HSE06 hybrid DFT predicts that a (010)-oriented orthorhombic CrPt<sub>5</sub> surface (Cmmm) (5.8 Å film) has an average DOS within approximately ±0.2 eV of the Fermi level of 0.543 states/eV per atom, a spin polarisation near the Fermi level of 26.75 % and a maximum local spin moment of 3.325 μ_B. DFT (PBEsol) gives CsKLiAlH6 (F-43m) a mean electronic dielectric constant ε<sub>∞</sub> of 3.957, an orientationally averaged refractive index in the long-wavelength limit of 1.989 and a signed birefringence (n<sub>ε</sub> − n<sub>ω</sub>) of 0.000. vdW-DF2 predicts that hexagonal RuSn<sub>8</sub> (P-62m) has an E<sub>f</sub> of 0.1 eV per atom. r2SCAN meta-GGA predicts that Ru substituting for Ge in cubic indium germanate (Fd-3m) (1 in 8) has a M<sub>tot</sub> per cell of 2 μ_B.